{"compound": "cubic Al", "space_group": "Fm3̄m", "system": "in shear on (110) along [001], other stresses relaxed", "method": "r²SCAN", "remark": "past the first instability in r2SCAN", "shortest Al–Al bond length at peak stress among bonds present in the unstrained crystal [Å]": 2.63, "maximum Al-Al distance at maximum stress among pairs that are neighbors at zero strain [Å]": 3.27}
{"compound": "the Σ33 (441)[1-10] symmetric tilt grain boundary in CsCl-type RuAl", "method": "r²SCAN", "shortest Al–Al interatomic distance [Å]": 2.51, "shortest aluminum-ruthenium distance [Å]": 2.32, "shortest Ru–Ru interatomic distance [Å]": 2.28}